First-principles data

PBEsol (partly with r2SCAN force constants) + T-matrix and Boltzmann transport gives a vacant Zn lattice site in ZnO (q = -2, defect density 1×10²⁰ cm⁻³, without phonon-carrier scattering) (remark: the same calculation in r2SCAN missed its lab check on dopants that give free carriers; the defect's scattering is probably a little low; the longest shear waves are probably too slow; a lower structure may have been missed; this charge state may not be the stable one; rough, as an atom is too loosely held to be harmonic) a defect contribution to the mean phonon scattering rate at 0.5 THz of 1.2 ns⁻¹ and a defect contribution to the mean phonon scattering rate at 1 THz of 28 ns⁻¹. r2SCAN + T-matrix and Boltzmann transport predicts that Cl on C's site in 3C-SiC in F-43m (charge +1, no free-carrier scattering, 1e20 defects/cm³) (remark: this method missed its lab check on dopants that give free carriers; the defect's scattering is probably a little low) has a defect contribution to the mean phonon scattering rate at 2 THz of 0.27 ns⁻¹, a defect contribution to the mean phonon scattering rate at 3 THz of 2.0 ns⁻¹, a defect contribution to the mean phonon scattering rate at 4 THz of 13 ns⁻¹, a defect contribution to the mean phonon scattering rate at 6 THz of 310 ns⁻¹, a defect contribution to the mean phonon scattering rate at 8 THz of 130 ns⁻¹ and a defect contribution to the mean phonon scattering rate at 12 THz of 110 ns⁻¹. r2SCAN + T-matrix and Boltzmann transport gives a C substitutional on O in beta-Ga2O3 in C2/m, #12 (three-coordinate oxygen site adjoining two Ga-centered tetrahedra, defect charge +4, carbon displaced on relaxation, akin to a vacancy-interstitial complex, scattering by free carriers excluded, 1 × 10^20 defects per cm³) (remark: this method missed its lab check on dopants that give free carriers; the defect's scattering is probably a little low; rough, as a distortion around the defect is nearly unstable) a defect contribution to the mean phonon scattering rate at 1.5 THz of 95 ns⁻¹, a defect contribution to the mean phonon scattering rate at 2 THz of 290 ns⁻¹, a defect contribution to the mean phonon scattering rate at 3 THz of 310 ns⁻¹, a defect contribution to the mean phonon scattering rate at 4 THz of 240 ns⁻¹ and a defect contribution to the mean phonon scattering rate at 6 THz of 210 ns⁻¹. HSE06 (partly with r2SCAN force constants) + T-matrix and Boltzmann transport gives a Sb substitutional on Ga in GaAs (with 1 × 10²⁰ cm⁻³ of charge-neutral defects) (remark: the same calculation in r2SCAN missed its lab check; rough, as its electronic state depends on the k-points; the force constants are rough) a defect contribution to the mean phonon scattering rate at 0.5 THz of 1.4 ns⁻¹, a defect contribution to the mean phonon scattering rate at 1 THz of 140 ns⁻¹, a defect contribution to the mean phonon scattering rate at 1.5 THz of 130 ns⁻¹, a defect contribution to the mean phonon scattering rate at 2 THz of 110 ns⁻¹, a defect contribution to the mean phonon scattering rate at 3 THz of 59 ns⁻¹ and a defect contribution to the mean phonon scattering rate at 4 THz of 13 ns⁻¹. PBEsol (partly with r2SCAN force constants) + T-matrix and Boltzmann transport gives B on In's site in ZnInGaO4 in R3m (ordered model, neutral, B relaxed off the site, like an interstitial beside a vacancy, 1e20 defects/cm³) (remark: the same calculation in r2SCAN missed its lab check; the real, disordered material conducts heat much less well) a defect contribution to the mean phonon scattering rate at 0.5 THz of 0.15 ns⁻¹, a defect contribution to the mean phonon scattering rate at 1 THz of 2.3 ns⁻¹, a defect contribution to the mean phonon scattering rate at 1.5 THz of 13 ns⁻¹, a defect contribution to the mean phonon scattering rate at 2 THz of 38 ns⁻¹, a defect contribution to the mean phonon scattering rate at 3 THz of 100 ns⁻¹ and a defect contribution to the mean phonon scattering rate at 4 THz of 120 ns⁻¹. HSE06 (partly with r2SCAN force constants) + T-matrix and Boltzmann transport predicts that an Au substitutional on In in InP (q = -2, defect density 1×10²⁰ cm⁻³, without phonon-carrier scattering) (remark: the same calculation in r2SCAN missed its lab check on dopants that give free carriers; the defect's scattering is probably a little low) has a defect contribution to the mean phonon scattering rate at 0.5 THz of 0.057 ns⁻¹, a defect contribution to the mean phonon scattering rate at 1 THz of 8.7 ns⁻¹, a defect contribution to the mean phonon scattering rate at 1.5 THz of 44 ns⁻¹, a defect contribution to the mean phonon scattering rate at 2 THz of 36 ns⁻¹ and a defect contribution to the mean phonon scattering rate at 3 THz of 46 ns⁻¹. PBEsol (partly with r2SCAN force constants) + T-matrix and Boltzmann transport gives Cu on C's site in C in Fd-3m (charge -1, 2 unpaired electrons, no free-carrier scattering, 1e20 defects/cm³) (remark: the same calculation in r2SCAN missed its lab check on dopants that give free carriers; leaves out scattering by the defect's spin or reorientation; rough, as its spin state depends on the k-points) a defect contribution to the mean phonon scattering rate at 4 THz of 7.3 ns⁻¹, a defect contribution to the mean phonon scattering rate at 6 THz of 480 ns⁻¹, a defect contribution to the mean phonon scattering rate at 8 THz of 410 ns⁻¹, a defect contribution to the mean phonon scattering rate at 12 THz of 190 ns⁻¹, a defect contribution to the mean phonon scattering rate at 16 THz of 150 ns⁻¹ and a defect contribution to the mean phonon scattering rate at 24 THz of 120 ns⁻¹. r2SCAN + T-matrix and Boltzmann transport predicts that N at an interstitial site in cubic BAs in F-43m, #216 (q = -1, defect density 1×10²⁰ cm⁻³, without phonon-carrier scattering) (remark: this method missed its lab check on dopants that give free carriers; rough, as an atom is too loosely held to be harmonic) has a defect contribution to the mean phonon scattering rate at 1.5 THz of 0.53 ns⁻¹, a defect contribution to the mean phonon scattering rate at 2 THz of 2.4 ns⁻¹, a defect contribution to the mean phonon scattering rate at 3 THz of 3.4 ns⁻¹, a defect contribution to the mean phonon scattering rate at 4 THz of 27 ns⁻¹, a defect contribution to the mean phonon scattering rate at 6 THz of 46 ns⁻¹ and a defect contribution to the mean phonon scattering rate at 8 THz of 36 ns⁻¹. HSE06 (partly with r2SCAN force constants) + T-matrix and Boltzmann transport predicts that a H substitutional on P in zinc-blende BP (neutral, H relaxed off-center, defect concentration 1 × 10²⁰ cm⁻³) (remark: the same calculation in r2SCAN missed its lab check; from a small supercell, whose images affect the defect strongly) has a defect contribution to the mean phonon scattering rate at 1.5 THz of 0.25 ns⁻¹, a defect contribution to the mean phonon scattering rate at 2 THz of 0.81 ns⁻¹, a defect contribution to the mean phonon scattering rate at 3 THz of 4.7 ns⁻¹, a defect contribution to the mean phonon scattering rate at 4 THz of 19 ns⁻¹, a defect contribution to the mean phonon scattering rate at 6 THz of 160 ns⁻¹ and a defect contribution to the mean phonon scattering rate at 8 THz of 160 ns⁻¹. r2SCAN + T-matrix and Boltzmann transport gives a Mo substitutional on Al in sapphire (Al2O3) (q = +3, defect density 1×10²⁰ cm⁻³, without phonon-carrier scattering) (remark: this method missed its lab check on dopants that give free carriers; the defect's scattering is probably a little low) a defect contribution to the mean phonon scattering rate at 2 THz of 2.5 ns⁻¹, a defect contribution to the mean phonon scattering rate at 3 THz of 27 ns⁻¹, a defect contribution to the mean phonon scattering rate at 4 THz of 320 ns⁻¹, a defect contribution to the mean phonon scattering rate at 6 THz of 200 ns⁻¹, a defect contribution to the mean phonon scattering rate at 8 THz of 210 ns⁻¹ and a defect contribution to the mean phonon scattering rate at 12 THz of 200 ns⁻¹. r2SCAN + T-matrix and Boltzmann transport gives a Ru substitutional on B in cubic BN (q = +1, defect density 1×10²⁰ cm⁻³, without phonon-carrier scattering) (remark: this method missed its lab check on dopants that give free carriers; the defect's scattering is probably a little low) a defect contribution to the mean phonon scattering rate at 3 THz of 3.2 ns⁻¹, a defect contribution to the mean phonon scattering rate at 4 THz of 33 ns⁻¹, a defect contribution to the mean phonon scattering rate at 6 THz of 250 ns⁻¹, a defect contribution to the mean phonon scattering rate at 8 THz of 55 ns⁻¹, a defect contribution to the mean phonon scattering rate at 12 THz of 54 ns⁻¹ and a defect contribution to the mean phonon scattering rate at 16 THz of 94 ns⁻¹. HSE06 (partly with r2SCAN force constants) + T-matrix and Boltzmann transport gives an O substitutional on N in InN (q = +1, defect density 1×10²⁰ cm⁻³, without phonon-carrier scattering) (remark: the same calculation in r2SCAN missed its lab check on dopants that give free carriers; the defect's scattering is probably a little low) a defect contribution to the mean phonon scattering rate at 0.5 THz of 0.0010 ns⁻¹, a defect contribution to the mean phonon scattering rate at 1 THz of 0.024 ns⁻¹, a defect contribution to the mean phonon scattering rate at 1.5 THz of 0.16 ns⁻¹, a defect contribution to the mean phonon scattering rate at 2 THz of 0.72 ns⁻¹, a defect contribution to the mean phonon scattering rate at 3 THz of 10 ns⁻¹ and a defect contribution to the mean phonon scattering rate at 4 THz of 8.7 ns⁻¹. HSE06 (partly with r2SCAN force constants) + T-matrix and Boltzmann transport predicts that a Br substitutional on O in MgO (q = +1, defect density 1×10²⁰ cm⁻³, without phonon-carrier scattering) (remark: the same calculation in r2SCAN missed its lab check on dopants that give free carriers; the defect's scattering is probably a little low) has a defect contribution to the mean phonon scattering rate at 2 THz of 0.70 ns⁻¹, a defect contribution to the mean phonon scattering rate at 3 THz of 4.1 ns⁻¹, a defect contribution to the mean phonon scattering rate at 4 THz of 22 ns⁻¹, a defect contribution to the mean phonon scattering rate at 6 THz of 110 ns⁻¹, a defect contribution to the mean phonon scattering rate at 8 THz of 190 ns⁻¹ and a defect contribution to the mean phonon scattering rate at 12 THz of 240 ns⁻¹. PBEsol (partly with r2SCAN force constants) + T-matrix and Boltzmann transport gives Bi at a substitutional site in Si (q = +1, defect density 1×10²⁰ cm⁻³, without phonon-carrier scattering) (remark: the same calculation in r2SCAN missed its lab check on dopants that give free carriers; from a small supercell, whose images affect the defect strongly) a defect contribution to the mean phonon scattering rate at 1 THz of 2.5 ns⁻¹, a defect contribution to the mean phonon scattering rate at 1.5 THz of 58 ns⁻¹, a defect contribution to the mean phonon scattering rate at 2 THz of 560 ns⁻¹, a defect contribution to the mean phonon scattering rate at 3 THz of 42 ns⁻¹, a defect contribution to the mean phonon scattering rate at 4 THz of 57 ns⁻¹ and a defect contribution to the mean phonon scattering rate at 6 THz of 73 ns⁻¹. PBEsol (partly with r2SCAN force constants) + T-matrix and Boltzmann transport gives an As substitutional on N in GaN (1 × 10²⁰ cm⁻³ defects in the +1 charge state, 1 unpaired electron each, excluding scattering by free carriers) (remark: the same calculation in r2SCAN missed its lab check on dopants that give free carriers; the defect's scattering is probably a little low; leaves out scattering by the defect's spin or reorientation; rough, as its electronic state depends on the k-points; sensitive to a small gap between the defect's levels) a defect contribution to the mean phonon scattering rate at 1 THz of 0.31 ns⁻¹, a defect contribution to the mean phonon scattering rate at 1.5 THz of 1.9 ns⁻¹, a defect contribution to the mean phonon scattering rate at 2 THz of 8.5 ns⁻¹, a defect contribution to the mean phonon scattering rate at 3 THz of 190 ns⁻¹, a defect contribution to the mean phonon scattering rate at 4 THz of 98 ns⁻¹ and a defect contribution to the mean phonon scattering rate at 6 THz of 75 ns⁻¹. PBEsol (partly with r2SCAN force constants) + T-matrix and Boltzmann transport predicts that a Ge substitutional on P in cubic AlP (q = -1, defect density 1×10²⁰ cm⁻³, without phonon-carrier scattering) (remark: the same calculation in r2SCAN missed its lab check on dopants that give free carriers; the defect's scattering is probably a little low) has a defect contribution to the mean phonon scattering rate at 1 THz of 0.15 ns⁻¹, a defect contribution to the mean phonon scattering rate at 1.5 THz of 1.2 ns⁻¹, a defect contribution to the mean phonon scattering rate at 2 THz of 8.7 ns⁻¹, a defect contribution to the mean phonon scattering rate at 3 THz of 130 ns⁻¹, a defect contribution to the mean phonon scattering rate at 4 THz of 72 ns⁻¹ and a defect contribution to the mean phonon scattering rate at 6 THz of 56 ns⁻¹.